DFT results

Crystal  Space group  Functional  Remark  ΔE_mix vs. P312 LiSrCuF₆ and P312 LiSrCuCl₆ [meV/atom]
LiSrCuCl₃F₃  No. 1  HISS  not the ground state; doubtful: the cell and its end members may not have kept one structure  7.914